* La-Cu-In compound LaCu4In (F-43m, #216): sX-LDA calculated highest occupied to lowest unoccupied eigenvalue gap 0.016 eV
* ordered Hf0.8Zr0.2S0.2Te1.8, nanosheet: r2SCAN calculated highest occupied to lowest unoccupied eigenvalue gap 0.000 eV
* FeSi-type RuSi (P2_13, #198), Si-site Pd, 1 of 16 replaced: HSE12s calculated highest occupied to lowest unoccupied eigenvalue gap 0.077 eV
* S4Se2Zr3 (P-3m1, #164), Se-site P, 1 of 14 replaced: HSE06+D3(BJ) calculated highest occupied to lowest unoccupied eigenvalue gap 0.000 eV